Compound  Case  Theory  Remark  Result
bare TiN(100) surface  ordered monolayer of the alkyne C8H6 (R-C≡CH → RCC* + ½ H2, R = phenyl)  optB88-vdW on rev-vdW-DF2 geometries  this kind of calculation missed its lab check  SAM packing density with the lowest energy per adsorbate (3.2 vs 3.74 vs 4.48) 4.48 molecules/nm²
tetragonal (P42/nmc) HfO2 co-doped with 12.5 at.% Al and 6.25 at.% W (cation basis)  stress-free, one quasi-random Hf26Al4W2O64 cell  LDA  not checked against measurements; the tetragonal cell is distorted, and is tetragonal only on average  min(apc, bpc, cpc) 4.968 Å; middle pseudocubic lattice parameter 4.984 Å; max(apc, bpc, cpc) 5.128 Å